Calculated properties

## amorphous In-Ga oxide (In:Ga = 1:2), Ga atom (bonded to 4 O at 1.83 to 1.89 Å), defect-free, quenched sample 4
r2SCAN with semicore states results
remark: such values missed their lab check; a learned potential made the glass
⁷¹Ga quadrupolar coupling constant C_Q: -20.5 MHz

## a-InGaO (In:Ga = 1:5), Ga atom (bonded to 4 O; 3.86 Å from the defect) at an O vacancy with one H 3.2 Å away (charge -1; as H on metal; the missing O was bonded to 3 Ga; the metals nearest to the vacant site are Ga at 1.6 Å, In at 1.8 Å, Ga at 2.1 Å, Ga at 3.1 Å and Ga at 3.4 Å)
HSE06 on r2SCAN geometries results
remark: such values missed their lab check; a learned potential made the glass; metals trap two of the electrons, and in HSE06 such forms are almost never as stable as charge +1
⁷¹Ga quadrupolar coupling constant C_Q: 7.3 MHz

## a-GaZnO (Ga:Zn = 5:1), Ga atom (bonded to 4 O at 1.82 to 1.94 Å), defect-free, melt-quenched sample 6
LAK on r2SCAN geometries results
remark: such values missed their lab check; a learned potential made the glass
⁷¹Ga quadrupolar coupling constant C_Q: -23.8 MHz

## a-GaZnO (Ga:Zn = 1:1), Ga atom (bonded to 4 O; 2.22 Å from the defect) at an O vacancy (charge +2; the missing O was bonded to 2 Ga and 1 Zn; nearest metals Zn at 2.0 Å, Ga at 2.2 Å, Ga at 2.9 Å, Zn at 3.3 Å and Ga at 3.5 Å)
LAK on r2SCAN geometries results
remark: such values missed their lab check; a learned potential made the glass
⁷¹Ga quadrupolar coupling constant C_Q: 26.1 MHz

## amorphous InGaZnO4 (cooled at 3 K/ps), Ga atom (bonded to 4 O; to 5 O without the defect; 2.43 Å from the defect) at an O vacancy (charge +2; the missing O was bonded to 2 Ga and 2 Zn; nearest metals Ga at 2.1 Å, Zn at 2.2 Å, Zn at 2.3 Å, Ga at 2.4 Å and In at 3.4 Å)
LAK on r2SCAN geometries results
remark: such values missed their lab check; a learned potential made the glass; the sign means little, as η is near 1
⁷¹Ga quadrupolar coupling constant C_Q: -13.2 MHz

## amorphous Ga-Zn oxide (Ga:Zn = 2:1), Ga atom (bonded to 4 O; 3.33 Å from the defect) at an O vacancy holding two H (charge +2; as one H on metal and a hydroxyl; the missing O was bonded to 2 Ga and 1 Zn; nearest metals Ga at 1.8 Å, Ga at 1.9 Å, Zn at 3.2 Å, Ga at 3.4 Å and Ga at 3.5 Å)
HSE06 on r2SCAN geometries results
remark: such values missed their lab check; a learned potential made the glass; the sign means little, as η is near 1
⁷¹Ga quadrupolar coupling constant C_Q: 12.3 MHz